DFT results

La3Ru4Sn13 (space group Pm-3n, cubic), (110) face, top layer Sn, then LaRu2; DFT (r2SCAN); work function Φ: 3.97 eV
HfTaCr4 (space group F-43m, cubic), (111) face, top layer 3 Cr, then Hf; DFT (r2SCAN); work function Φ: 4.96 eV
LaPtIn (space group P-62m, hexagonal), (10-10) face, top layer La, then Pt; DFT (r2SCAN); work function Φ: 2.89 eV
NiIr2 (space group Immm, orthorhombic), (011) face, top layer a half-occupied layer of Ni, then Ir; DFT (r2SCAN); work function Φ: 5.02 eV
InIrSe3 (space group R-3, rhombohedral), (0001) face, top layer In, then 3 Se; r2SCAN+rVV10; work function Φ: 4.55 eV
TaRhGe (space group Pnma, orthorhombic), (001) face, top layer Rh, then Ge; DFT (r2SCAN); work function Φ: 4.43 eV
ε-Ag3Sn (space group Pmmn, orthorhombic), (010) face, top layer a half-occupied layer of Ag, then AgSn; DFT (r2SCAN); work function Φ: 4.26 eV
Ba2Bi3 (space group Immm, orthorhombic), (101) face, top layer Ba, then 2 Bi; r2SCAN+rVV10; work function Φ: 2.60 eV
YMn8Fe4 (space group Cm, monoclinic), (100) face, top layer YMn4, then Mn; DFT (r2SCAN); work function Φ: 4.06 eV
HoPdBi (space group F-43m, cubic), (100) face, top layer HoBi, then Pd; DFT (r2SCAN); work function Φ: 3.22 eV
Ta2Ru (space group I4/mmm, tetragonal), (103) face, top layer Ta2Ru, then Ta2Ru; DFT (r2SCAN); work function Φ: 4.56 eV
Hf5NbC6 (space group C2/m, monoclinic), (10-1) face, top layer Hf5NbC6, then Hf5NbC6; DFT (r2SCAN); work function Φ: 3.76 eV